Crystal	Space group	System	Functional	Remark	Result	measured
rock-salt HfN	Fm-3m	(100) surface, slab: large	r2SCAN meta-GGA	-	adsorption energy of O by r2SCAN -1.655 eV	-
wurtzite BeO	-	-	DD-r²SCANH	-	theoretical band gap 11.73 eV	band gap = 10.5 eV (wurtzite, approximate value)
Pt<sub>2</sub>Ni<sub>5</sub>	C2/m, No. 12	(31-1) face	RPA, on RPBE's structures	-	adsorption energy of H in the RPA -0.38 eV	-
CdTa2O6	Pbcn	-	r2SCAN meta-GGA	-	energy of formation -2.75 eV/atom	-
HgEu<sub>2</sub>Li	P4/mmm, No. 123	-	r²SCAN+rVV10	-	shear modulus 16 GPa; Young's modulus 40 GPa	-
Ba2W2N5	C2/m	-	r2SCAN meta-GGA	-	energy of formation -0.92 eV/atom	-
CuAu-ordered In<sub>0.5</sub>Ga<sub>0.5</sub>Sb	-	-	r²SCAN+rVV10	-	density 5.64 g/cm³; energy above competing phases 17 meV/atom; cohesive energy 3.00 eV/atom	-
cubic perovskite MgCsF<sub>3</sub>	-	-	r2SCAN meta-GGA	-	bulk modulus 73 GPa	-
ZrSrO<sub>3</sub>	Pnma, No. 62	-	HSE06 hybrid DFT	-	theoretical least direct gap 5.36 eV; theoretical band gap with spin-orbit coupling 5.32 eV; density 5.46 g/cm³; energy above competing phases -35 meV/atom	density = 5.45 g/cm³
Cd3(PO4)2	P21/c	-	HSE06 hybrid DFT	-	theoretical band gap 4.06 eV	-
BaZnGeS4	I222	-	r2SCAN meta-GGA	-	electronic permittivity by r2SCAN 4.63	-
Hg<sub>2</sub>MgSe<sub>3</sub>	Imm2, No. 44	(010) face	the study of adsorption in HSE06 (starting from r²SCAN+rVV10's structures)	-	adsorption energy of O by HSE06 2.00 eV; adsorption energy of S by HSE06 1.18 eV; adsorption energy of O less that of S by HSE06 0.83 eV	-
Ga<sub>3</sub>Cu<sub>2</sub>Ca	P6/mmm, No. 191	-	r2SCAN meta-GGA	-	theoretical band gap 0.00 eV	-
Ba2PbO3	P-1	(100) surface	r2SCAN meta-GGA	-	ionization energy 4.54 eV	-
PdCr7N16	P-6m2	-	r2SCAN meta-GGA	-	density 5.59 g/cm³; energy above competing phases 404 meV/atom; cohesive energy 4.49 eV/atom; states at Fermi level 0.33 per eV per atom	-
VNa<sub>3</sub>O<sub>4</sub>	I-42m, No. 121	-	r2SCAN meta-GGA	-	density 2.61 g/cm³; cohesive energy 4.73 eV/atom	VNa3O4 (cubic): density = 2.722 g/cm³
LiNbO3-type SnMgO<sub>3</sub>	-	(11-20) face, against: GaN	HSE06, as a correction to r²SCAN+rVV10	-	ionisation energy by HSE06 9.05 eV; electron affinity by HSE06 4.84 eV	-
Cd<sub>2</sub>Ge<sub>2</sub>AsP<sub>3</sub>	C2, No. 5	-	r2SCAN meta-GGA	-	hole mass in the heaviest direction 0.52 mₑ; holes' distance to the next band at their edge 0.22 eV; holes' least distance to the next band, among the states near their edge 0.15 eV; distance from the holes' edge to the other spin's 0.00 eV	-
Na2VO3	C2/m	-	r2SCAN meta-GGA	-	density 3.74 g/cm³; energy above competing phases 72 meV/atom; cohesive energy 4.85 eV/atom	-
Pt<sub>5</sub>Mn<sub>2</sub>Ge	Pbam, No. 55	(110) face	r2SCAN meta-GGA	-	work function 4.79 eV	-
MgY<sub>2</sub>BaO<sub>5</sub>	Pnma, No. 62	(100) face	r²SCAN+rVV10	about 0.5 eV less on a face of like energy	semilocal ionisation energy 4.96 eV; semilocal electron affinity 0.96 eV	-
AlFeO<sub>3</sub>	R-3, No. 148	(0001) face	the study of adsorption in HSE06+D4 (starting from r²SCAN's structures)	-	adsorption energy of OH by HSE06+D4 1.22 eV	-
Nb<sub>14</sub>S<sub>5</sub>	Pnma, No. 62	temperature: 1600	PET-MAD, by classical dynamics	-	mean linear thermal expansion from 300 K to 1600 K in dynamics under a universal potential 10.1 10⁻⁶/K	-
ordered Sr<sub>0.8</sub>Ca<sub>0.2</sub>O	I4/m, No. 87	-	r2SCAN meta-GGA	-	density 4.73 g/cm³; energy above competing phases 20 meV/atom; cohesive energy 5.35 eV/atom	-